Simulation summary

PBE0-D3(BJ)//ωB97X-D3(BJ) run on the gas-phase protolysis SiI3OCH3 + HI → SiI4 + CH3OH (remark: the same calculation in ωB97M-V missed its lab check on activation energies) finished: ΔH‡ (298 K, singlet path, vs. separated reactants) = 85.3 kJ/mol
r2SCAN ΔSCF on HSE06+D3(BJ) geometries run on non-crystalline HfO2 on top of a single WS2 monolayer, O atom (bonded to 4 Hf at 2.02 to 2.71 Å; 2.3 Å from the defect's centre; 4.8 Å into the amorphous HfO2 from the interface) at an O vacancy (charge 0; 5.2 Å into the amorphous HfO2 from the interface) in a stack (remark: atoms' shifts narrowly missed their lab check; one small model of the interface) finished: XPS binding-energy shift of O 1s from the same atom's defect-free value = 0.06 eV
DFT (r2SCAN) run on amorphous In-Ga-O with In:Ga = 1:2, O atom (bonded to 1 In and 2 Ga; 1.56 Å from the defect) at interstitial H (charge -1; as a hydroxyl; nearest metals Ga at 2.4 Å, Ga at 2.5 Å, Ga at 2.6 Å, Ga at 2.6 Å and In at 2.8 Å) (remark: not checked against measurements; a learned potential made the glass; metals trap two of the electrons, and in HSE06 such forms are almost never as stable as charge +1; includes a lasting rearrangement of the glass; without the cell's charged background, about 0.2 eV higher per unit of positive charge; with the core hole its sign may differ) finished: initial-state O 1s core-level binding energy shift relative to the O average in the defect-free film = 0.30 eV, defect-induced initial-state shift in the O 1s binding energy of the same atom = 0.08 eV
r2SCAN+rVV10 run on non-polar orthorhombic HfO2 (space group Pbcn) co-doped with 3.12 cat.% Sc and 3.12 cat.% P, stress-free, Hf30ScPO64 SQS supercell, one configuration (remark: not checked against measurements) finished: calculated band gap (counting any defect levels) = 5.10 eV
optB88-vdW//rev-vdW-DF2 run on cyclo[C(CH3)(SiH3)CHCHCHCH](ads) → cyclo[C(CH3)(SiH2)CHCHCHCH](ads) + H(ads) on Si-terminated ZrSi2(021), axes ordered c < a < b (remark: the same calculation in rev-vdW-DF2 missed its lab check) finished: ETS − EIS, with the adsorbed reactant as initial state = 0.23 eV, transition-state energy referenced to the vapor-phase reactant = -0.95 eV
LAK on r2SCAN geometries run on amorphous In-Ga-Zn-O (In:Ga:Zn = 2:1:1), O atom (bonded to 1 In, 1 Ga and 1 Zn; 3.86 Å from the defect) at an O vacancy (charge +2; the missing O was bonded to 1 In and 2 Ga; nearest metals Ga at 1.7 Å, Ga at 2.2 Å, In at 2.3 Å, Zn at 3.1 Å and In at 3.3 Å) (remark: such values missed their lab check; a learned potential made the glass; includes a lasting rearrangement of the glass) finished: ¹⁷O C_Q = 4.04 MHz
PBEsol ΔSCF on r2SCAN geometries run on ZrHfO4 (space group Pc, No. 7), N_O-La_Hf associate, polar orthorhombic phase, Hf and Zr in alternate (001) planes, charge +2, on the O site with 2 Hf at 2.12 to 2.24 Å and 2 Zr at 2.15 to 2.26 Å, atom: O with 1 Hf at 2.08 Å, 2 Zr at 2.12 to 2.22 Å, 1 La at 2.48 Å and 1 N at 2.66 Å, 2.5 Å from the defect (remark: such values missed their lab check) finished: oxygen 1s core-electron binding energy minus its value at the same site in the defect-free lattice = 0.30 eV, ΔEB(O 1s) relative to the perfect-crystal O site average = 0.53 eV
rev-vdW-DF2 run on pristine (111) facet of Ag, ordered monolayer of the thiol C6HF5S (R-SH → RS* + ½ H2, R = pentafluorophenyl), 2.78 molecules per square nanometre, with 1 in the computational cell (remark: not checked against measurements) finished: work function of the unfunctionalized surface = 4.77 eV
harmonic transition-state theory on rev-vdW-DF2 run on reaction WH2Cp2* + O* → WH2(Cp)* + cyclo[CH(O)CHCHCHCH]* on W(110) (remark: this method missed its lab check on barriers; the saddle is only one stage's, and another may be higher; a lower path, on which other bonds change too, may exist; DFT didn't follow the whole path) finished: log10(k_rev/s⁻¹) at 300 °C, per site at unit coverages = 3.4
ωB97M-V/SMD//B3LYP-D4 run on oxidation of the Si-H linkage of cluster SiH2(NH2)-H (H-rich nitride/polysilazane model) by H2O2 in H2O, 3 additional explicit water molecules, 1 M etchant, stepwise oxidation (remark: this method missed its lab check; probably overstates the barrier, as another protonated group would leave first; probably too high, as this functional overestimates saddles with a long O-O bond) finished: electronic part (gas phase) of the Gibbs activation barrier at 25 °C = 69.9 kJ/mol, ΔΔG‡_solv (continuum model, 25 °C) = 32.1 kJ/mol, ΔZPE‡ at 25 °C = -7.3 kJ/mol, thermal enthalpy component of the free energy barrier at 25 °C = -1.5 kJ/mol, activation entropy term −TΔS‡ at 25 °C = 4.6 kJ/mol
DFT (r2SCAN) run on monoclinic HfO2 (space group P21/c), Ti on Hf's site next to interstitial N, net spin 0 μB at charge +3 and 1 μB at charge +2, in a metastable form at charge +2 (remark: it has rearranged away from the named sites; such barriers missed their lab check, and real ones can be far lower) finished: non-radiative electron-capture barrier by Marcus theory, starting from charge state +3 = 0.22 eV
RPBE on rescaled r2SCAN geometries run on CoSi2 (space group Fm-3m), B trapped at a vacancy of Si, B next to 4 Co and 3 Si, including the vacancy's formation, B taken from α-rhombohedral B, removed Si referred to the pure element (remark: not checked against measurements) finished: dissolution energy neglecting zero-point vibrations = 1.64 eV
DD-PBE0 on HSE06 geometries run on tetragonal SrTiO3 (space group I4/mcm), Cr on Ti's site, charge 0, spin 1, about C1 symmetry, nucleus: Cr with 6 O at 1.80 to 2.01 Å, part of the defect and with the most spin (remark: not checked against measurements; some of the distortion may be the host's own) finished: eQV_zz/h at the ⁵³Cr nucleus = 26.3 MHz
LC-ωPBE-D3(BJ)/SMD//B3LYP-D4 with no outer waters run on aqueous conversion of [Hf(C6H4NO2)(OH)(H2O)5]²⁺ (dodecahedral, singlet, ligand bound by 1 carboxyl O and 1 ring N) to [Hf(C6H5NO2)(OH)2(H2O)3]²⁺ (octahedral, singlet, ligand bound by 1 carboxyl O, protonated at ring N), balanced by liquid water; ligand, in any protonation state: picolinate (remark: not checked against measurements) finished: standard-state Gibbs free energy change (25 °C) = -3.9 kJ/mol
r2SCAN+rVV10 run on clean iridium (111) surface, reaction OMe* → H2C=O* + H* (ligand's decomposition on a metal; following MeOH → OMe* + H), periodic surface cell, 1.02 nm² (remark: not checked against measurements) finished: ΔrE = 0.05 eV, energy of reaction to the product, lowest-energy site found = -0.32 eV
DFT (r2SCAN) run on MgZnO2 (Pmc21) with W on 6.25% of the Mg sites (1.3×10²¹ cm⁻³), ordered alloy, periodic array of neutral dopants, at the undoped r2SCAN lattice, site symmetry m (remark: not checked against measurements; another form is close in energy, and other methods may prefer it) finished: avg. NN bond length at the W atom = 2.031 angstrom, smallest interatomic separation between W and its nearest neighbors (NN) = 1.924 angstrom, longest first-neighbour distance around the tungsten atom = 2.327 angstrom, W off-center displacement = 0.40 angstrom, magnetic moment per impurity atom = 2 μ_B, average first-shell distance around the replaced atom in the undoped lattice = 1.964 angstrom